Computed values

unsupported 6-cation-layer (001) slab cleaved from ferroelectric o-HfO2 (Pca21), 1 H2O added per 26 Å² cell on each of the two surfaces, polar c axis, (+) and (−) faces those of the as-cut slab by r2SCAN on r2SCAN+rVV10 geometries (remark: not checked against measurements; the film left that phase as it relaxed, and what it became depends on the search) → excess energy per surface area (mean of both faces, relative to the crystal and free H2O at 0 K) 0.781 J/m², energy relative to the bulk monoclinic (P21/c) phase and free H2O at 0 K 274.4 meV per cation
surface reaction AlHCl_ads → AlH_ads + Cl_ads on RhAl(110), Al/Rh termination by r2SCAN+rVV10//rev-vdW-DF2 (remark: this method puts whole depositions too far uphill; a bond is so stretched that an adsorbate may be little more than its pieces) → reaction energy (each species adsorbed separately) 0.74 eV
gaseous W(NH2)2⁺, quartet, cation of: diamidotungsten by ωB97M-V//ωB97X-D3(BJ) (remark: the doublet is spin-contaminated, so the true gap may differ much) → electronic energy of the doublet relative to the quartet 0.31 eV
gaseous Si2H5, name: disilanyl radical by r2SCAN-D4//ωB97X-D3(BJ) (remark: not checked against measurements) → vertical ionization energy 8.51 eV, vertical electron affinity 1.07 eV, adiabatic electron affinity 1.71 eV, anion vertical detachment energy 2.31 eV
HfCp2Me2 adsorbed on TiN(111), with a full layer of O in the places of the next N, coverage 1.08 per nm², intact by r2SCAN+rVV10 (remark: not checked against measurements; an idealized termination; a bond of the surface opens) → adsorption energy (negative if bound) -0.78 eV
bare W(110), reaction [C7H7N]H* + HfCl4 → [C7H7N]HfCl3* + HCl at a full inhibitor layer of p-toluidine (bound by toluidine → C7H8N* + ½ H2; 2.0 per nm²), 1.48 nm² cell by r2SCAN+rVV10 → reacting H-Cl distance at the transition state 1.39 Å, reacting Hf-N distance at the transition state 2.03 Å, reacting N-H distance at the transition state 1.64 Å, reacting Hf-Cl distance at the transition state 3.33 Å
Si-N bond scission by aqueous H3PO4 in SiF3-N(SiH3)2 (a model cluster for Si3N4), microsolvated by 3 extra waters, 1 mol/L etchant, associative route by r2SCAN-D4/SMD//B3LYP-D4 (remark: this method missed its lab check; ωB97M-V's Si-N barriers are far below those from measured etch rates) → Gibbs energy barrier at 25 °C (largest rise from the reactants or any minimum reached first) 32.6 kJ/mol, log10 of the Eyring rate per bond in s⁻¹ (25 °C, 1 mol/L of etchant) 7.1
initially bare bixbyite Y2O3(111), after adsorbing 4.6 HCl per nm², removal of one surface atom as H2O(g), 1.94 nm² cell by RPBE//r2SCAN+rVV10 (remark: not checked against measurements; a rebuilt layer, which a real surface needn't reach; an upper bound) → removal energy (at the easiest site found, with any ligands taken from the surface) 0.80 eV